Q: What does GGA-PBE give for NaScHf2O6 (I-42m) (at 4 GPa) (remark: doubtful)?
A: The electron effective mass is 4.16 mₑ.

Task: estimate the RPBE result for BeZnSeTe (P3m1) (-1.5% biaxial strain in the (0001) plane).
Answer: electron effective mass 0.20 mₑ

Task: estimate the LDA result for AsTaO4 (Cmmm).
Answer: electron effective mass 0.32 mₑ

Q: What does GGA-PBE give for MgPb4Se3Te2 (Cm) (+2.25% shear strain between [100] and [010])?
A: The electron effective mass is 0.20 mₑ.

Task: estimate the GGA-PBEsol result for a freestanding sheet of MoSTe (uniaxial strain ε_xx = +1%, x ∥ shortest lattice vector) (remark: doubtful).
Answer: electron effective mass 0.70 mₑ

Task: estimate the RPBE result for AlGaInP3 (Cm) (ε_[010] = -1.5%, uniaxial) (remark: doubtful).
Answer: electron effective mass 0.13 mₑ

Task: estimate the r²SCAN result for cadmium metagermanate (CdGeO3) (R-3c) (+2% biaxial strain parallel to (0001)).
Answer: electron effective mass 0.19 mₑ

Q: What does optB88-vdW give for SnHfO4 (P-421m)?
A: The electron effective mass is 0.41 mₑ.

Task: estimate the GGA-PBE result for PbSi2N4 (I-42d).
Answer: electron effective mass 0.27 mₑ

Q: What does PBE+SOC give for a freestanding sheet of germanium monosulfide (GeS) (in the unit cell of SnS)?
A: The electron effective mass is 0.36 mₑ.

Q: What does PBE+D3(BJ) give for ZrHf2S2Se4 (Cm) (remark: doubtful)?
A: The electron effective mass is 0.47 mₑ.

Q: What does GFN1-xTB (tight binding) give for ordered Sn0.5Si4.5C (P3) (-2% biaxial strain parallel to (0001))?
A: The electron effective mass is 0.53 mₑ.